crystal  space group  case  method  remark  formation energy ΔE_f with the Fermi level at the center of the bandgap [eV]
strontium aluminum niobate  Fm-3m  aluminum on the niobium site, at the chemical potential limit most favorable to the defect  r2SCAN with HSE06 band edges  -  -0.21
bismuth vanadate  Pbcn  vanadium on the bismuth site, at the chemical potential limit most favorable to the defect  r2SCAN with HSE06 band edges  further charges may be stable  1.21
CaGeB2O6  R-3  antimony-on-germanium substitution, at the chemical potential limit most favorable to the defect  r2SCAN with HSE06 band edges  -  0.38
ScGa3N4  Cm  Mg on Sc's site, in the growth that favours it most  r2SCAN with HSE06 band edges  further charges may be stable  0.08
Cu2MgSiS4  I-42m  Mn on Mg's site, in the growth that favours it most  r2SCAN with HSE06 band edges  -  -0.01
ordered ZnSe0.25S0.75  R3m  gadolinium-on-zinc substitution, 3a position (0, 0, 0.75), optimal growth conditions for forming this defect  r2SCAN with HSE06 band edges  -  1.35
BaZnAsF  P4/nmm  Li on Zn's site, in the growth that favours it most  r2SCAN with HSE06 band edges  -  -0.09
Aurivillius-phase W2Bi2O9  Pbcn  tungsten on the bismuth site, at the chemical potential limit most favorable to the defect  r2SCAN with HSE06 band edges  further charges may be stable  -0.46
ordered Ga0.25Al0.75Sb  P-43m  aluminum interstitial, at the chemical potential limit most favorable to the defect  r2SCAN+rVV10 with HSE06 band edges  further charges may be stable  1.51
ilmenite-type SnTiO3  R-3  niobium-on-titanium substitution, at the chemical potential limit most favorable to the defect  r2SCAN+rVV10 with HSE06 band edges  -  0.59
hexagonal barium aluminate  P63  lanthanum-on-barium substitution, 2a position (0, 0, 0), optimal growth conditions for forming this defect  r2SCAN with HSE06 band edges  further charges may be stable  -0.83
WYN3  P21/m  manganese-on-tungsten substitution, in equilibrium with the host's decomposition products  r2SCAN with HSE06 band edges  further charges may be stable  3.85
AgBaSF  P4/nmm  barium on the silver site, at the chemical potential limit most favorable to the defect  r2SCAN with HSE06 band edges  further charges may be stable  2.30
orthorhombic strontium hafnate  Pnma  cobalt-on-hafnium substitution, at the chemical potential limit most favorable to the defect  r2SCAN with HSE06 band edges  -  0.18
PbAs2O6  P-31m  Pr on Pb's site, in the growth that favours it most  r2SCAN with HSE06 band edges  -  0.80
Hf2BaO5  C2/m  praseodymium-on-barium substitution, most favourable growth environment for this defect, position 4i, (x, y, z) = (0.15, 0, 0.5)  r2SCAN with HSE06 band edges  further charges may be stable  -1.40